First-principles data

formula & space group & functional & remark & result \\
\hline
PtAgIn6 & P-6m2 & r2SCAN & doubtful: it relaxed to a cell whose proportions differ from the given one's by over 8% & formation energy per atom 0.0 eV atom⁻¹ \\
RbTe & Pbam & r2SCAN+D3(BJ) & without LO-TO splitting & highest phonon wavenumber at q = 0 (without LO–TO splitting) 166 1/cm \\